At the HSE06 level, Ti$_2$Ru$_5$ (space group R$\bar{3}$m) shows a formation energy of 0.0 eV per atom.

At the r²SCAN level, CaAgAs$_2$ (space group P4/nmm) (remark: doubtful: it relaxed to a cell whose proportions differ from the given one's by over 8%) shows a density of states within about 0.2 eV of the Fermi level of 0.660 states/eV per atom.